* SnO (Cmce): r2SCAN+rVV10 volumetric mass density 6.33 g/cm3, decomposition energy ΔE_d (compound minus competing phases) 191 meV per atom, cohesive energy (E_coh) 4.43 eV per atom; vs lab value: SnO (tetragonal, P4/nmm): density = 6.39 g/cm³, cohesive energy = 4.3188 eV per atom (0 K)
* MnZrO3 (R3c): r2SCAN+U+rVV10 theoretical minimum direct band gap 3.58 eV